Crystal	Space group	Case	Functional	Mean nearest-neighbour (NN) spacing [Å]	z_max − z_min of the slab's atomic positions [Å]	Minimum distance between any two atoms [Å]
BaSr3Cu2	C2/m	(110) surface, 8.3 Å film	r²SCAN	2.852	7.365	2.347
CuAl₅	#47	(110) face, film thickness 4.5 Å	r²SCAN	2.703	2.416	2.577
Rh₃CoGa₄	#123	(110) face, film thickness 4.2 Å	r²SCAN	2.541	2.288	2.518
ordered Nb₂W₀.₅Mo₂.₅	#123	(110) face, film thickness 4.5 Å	r²SCAN	2.606	2.160	2.535